{"formula": "thermal ALD cycle MoCl4/purge/HI/purge/H2/purge for Mo growth on Mo(110)", "case": "doses: 10 Pa for 2 s then 100 Pa for 10 s then 100 Pa for 10 s, with 5 s purges", "xc": "a mean-field microkinetic model on rev-vdW-DF2 (worse than guessing on published processes)", "remark": "this model missed its lab check; the precursor may go on decomposing, so the real window may end far lower; by-products leave only because the model's crowding weakens their binding", "T_min of the ALD window (scan range 50–400 °C) [°C]": 125, "top of the ALD temperature window over a 50 to 400 °C sweep [°C]": 400}
{"formula": "Rh(CH2CHCH2)(CO)2/O2 thermal ALD process for Rh on Rh(211)", "case": "doses: 10 Pa for 2 s then 100 Pa for 10 s, with 5 s purges", "xc": "a mean-field microkinetic model on rev-vdW-DF2 (worse than guessing on published processes)", "remark": "this model missed its lab check; every site acts as a step edge in the model; the precursor already loosens a ligand as it lands; the model has no sink for the precursor's carbon, so any that stays limits growth; saturation is unsure, as dense layers rebuild the surface; rests on which adsorbates are assumed to crowd each other; the precursor may go on decomposing, so the real window may end far lower; the film may be impure", "T_min of the ALD window (scan range 50–400 °C) [°C]": 275}
{"formula": "thermal ALD of Ru on Ru(0001) from RuF5, then NH3, then H2", "case": "doses: 10 Pa for 2 s then 100 Pa for 10 s then 100 Pa for 10 s, with 5 s purges", "xc": "a mean-field microkinetic model on rev-vdW-DF2 (worse than guessing on published processes)", "remark": "this model missed its lab check; by-products leave only because the model's crowding weakens their binding; the window has gaps; near this end, the outcome rests on a by-product's vapour pressure, which is very unsure", "T_min of the ALD window (scan range 50–400 °C) [°C]": 100}